Compound & Theory & Minimum distance across the interface d$_{min}$ [Å] & Interface dipole potential step ΔV [eV] \\
\hline
cubic Co$_{2}$MnGe(110) on top of tetragonal CuAlSe$_{2}$(110) & r2SCAN+rVV10 & 2.38 & 0.555 \\